{"formula": "YNi2Ge", "sg": "P63/mmc", "case": "(10-10) surface, 10.5 Å film", "xc": "r2SCAN meta-GGA", "electronic DOS in a window of about ±0.2 eV centered on the Fermi energy [states/eV per atom]": 0.653}
{"formula": "trigonal CuPt2SrSi2(10-10) surface", "sg": "P-3m1", "case": "14.4 Å thick", "xc": "DFT (PBEsol)", "work function φ [eV]": 4.45}